Q: What does PET-MAD-S 1.6 (machine-learned potential) give for trigonal Ti3TaAl2C2 (P-3m1)?
A: The min. optical phonon freq. at Γ (imag. as negative) is 49.41 cm^-1.